Simulation summary

| crystal | space group | case | theory | remark | result |
|---|---|---|---|---|---|
| BaWAs3 | C2/m | at a pressure of 4.5 GPa | PET-OMAD-S (machine-learned potential) | - | lowest ω_opt(Γ) (< 0 if imaginary) 54.85 cm^-1 |
| TiNi2Al | P63/mmc | - | PBEsol | - | mean atomic volume 13 Å³/atom |
| TaRuPtPd | Pmmm | - | r2SCAN | - | ΔHf -0.5 eV atom⁻¹ |
| GaAl4N2As3 | I-4m2 | - | r2SCAN | - | mean atomic volume 17 Å³/atom |
| CsSnTeS2 | P1 | - | PBEsol | - | mean Te NN distance 2.760 Å |
| LuBrI2 | P21/m | +1.5% biaxial strain in (010), no Poisson relaxation | r2SCAN+D3(BJ) | - | energy relative to the unstrained structure 1.039 meV per atom; ⟨σ∥⟩ (tension positive) 0.281 GPa |
| corderoite (Hg3S2Cl2) | I213 | - | r2SCAN | without LO-TO splitting | ω_max(Γ) 311 cm^-1 |
| 211 MAX phase Zr2AlC | - | - | r2SCAN | - | electronic density of states near the Fermi level (within about 0.2 eV) 0.296 states/eV per atom |